DFT-r2SCAN run on Pu(BH₄)₂ (R3̄m) finished: solar absorptance of an opaque sample = 82 %, light transmittance τ_v of a 10 nm layer = 86 %, hyperbolic window width = 0.00 eV, mean interband ε″ (800–2500 nm) = 5.9
DFT-r2SCAN run on LaAs₂P (Pm) finished: solar absorptance of an opaque sample = 57 %, light transmittance τ_v of a 10 nm layer = 30 %, hyperbolic window width = 0.00 eV, mean interband ε″ (800–2500 nm) = 13
DFT-r2SCAN run on Ba2HfTaS6 (R-3m) finished: solar absorptance of an opaque sample = 71 %, light transmittance τ_v of a 10 nm layer = 53 %, hyperbolic window width = 0.00 eV, mean interband ε″ (800–2500 nm) = 6.8
r2SCAN+rVV10 run on Sb₄As₂Se₃ (C2/m) finished: solar absorptance of an opaque sample = 40 %, light transmittance τ_v of a 10 nm layer = 16 %, hyperbolic window width = 0.18 eV, mean interband ε″ (800–2500 nm) = 44
r2SCAN+rVV10 run on Au2InGaSe4 (I-4) finished: solar absorptance of an opaque sample = 68 %, light transmittance τ_v of a 10 nm layer = 49 %, hyperbolic window width = 0.00 eV, mean interband ε″ (800–2500 nm) = 4.4
r2SCAN+rVV10 run on Ba3Mg2Bi2Sb2 (C2/m) finished: solar absorptance of an opaque sample = 64 %, light transmittance τ_v of a 10 nm layer = 36 %, hyperbolic window width = 0.00 eV, mean interband ε″ (800–2500 nm) = 1.4
r2SCAN+rVV10 run on La₂PdSb₂ (P6₃mc) finished: solar absorptance of an opaque sample = 56 %, light transmittance τ_v of a 10 nm layer = 36 %, hyperbolic window width = 0.00 eV, mean interband ε″ (800–2500 nm) = 11
DFT-r2SCAN run on Sc8CoGa3 (P63mc) finished: solar absorptance of an opaque sample = 45 %, light transmittance τ_v of a 10 nm layer = 23 %, hyperbolic window width = 0.00 eV, mean interband ε″ (800–2500 nm) = 35
r2SCAN+rVV10 run on telluronevskite (Bi₃TeSe₂) finished: solar absorptance of an opaque sample = 47 %, light transmittance τ_v of a 10 nm layer = 12 %, hyperbolic window width = 0.00 eV, mean interband ε″ (800–2500 nm) = 16
DFT-r2SCAN run on BiCuS (Pnma) finished: solar absorptance of an opaque sample = 57 %, light transmittance τ_v of a 10 nm layer = 28 %, hyperbolic window width = 0.00 eV, mean interband ε″ (800–2500 nm) = 8.6
DFT-r2SCAN run on Cu2MgSnSe4 (P-42m) finished: solar absorptance of an opaque sample = 74 %, light transmittance τ_v of a 10 nm layer = 67 %, hyperbolic window width = 0.00 eV, mean interband ε″ (800–2500 nm) = 5.3
DFT-r2SCAN run on Sr₂Y₂Ge₂O (I4/mmm) finished: solar absorptance of an opaque sample = 61 %, light transmittance τ_v of a 10 nm layer = 39 %, hyperbolic window width = 0.00 eV, mean interband ε″ (800–2500 nm) = 11